Calculated properties

## Cd2InSbS4Br2 (Cm)
GGA-PBE results
remark: doubtful: the cell and its end members may not have kept one structure
mixing enthalpy with respect to C2/m CdSbS2Br and C2/m CdInS2Br: 17.53 meV per atom

## (11-20) rhombohedral cesium tribromogermanate surface, film 16.0 angstroms in thickness
PBE+D3 results
theoretical electronic band gap: 2.06 eV